Computed values

Task: estimate the result of a mean-field microkinetic model on rev-vdW-DF2 (worse than guessing on published processes) for thermal NiCp(NO)/CH<sub>3</sub>OH ALD of Ni on Ni(111) (doses: 10 Pa for 2 s then 100 Pa for 10 s, with 5 s purges) (remark: this model missed its lab check; may miss an oxide, with no Hubbard U; the model has no sink for the precursor's carbon, so any that stays limits growth; no growth of Ni, with solid C favoured; that may be false, as this functional puts deposition too far uphill).
Answer: net Ni atom uptake per ALD cycle at 100 °C 0.00 atoms/nm², net Ni atom uptake per ALD cycle at 200 °C 0.00 atoms/nm², net Ni atom uptake per ALD cycle at 300 °C 0.00 atoms/nm² and net Ni atom uptake per ALD cycle at 400 °C 0.0060 atoms/nm²